Crystal, Space group, System, Theory, Strain energy [meV/atom], "σ (uniaxial, tension positive) [GPa]"
Zr3Ti3Te4, "Amm2, No. 38", "+2% uniaxial strain along [100], other dimensions held", LDA, 4.942, 3.439